Computed values

revTPSS run on ordered YSi0.25Ge0.75 in Cm, monoclinic finished: computed energy gap = 0.00 eV
DFT-HSE06 run on Cs3GaF6 in P-1, triclinic finished: computed energy gap = 8.23 eV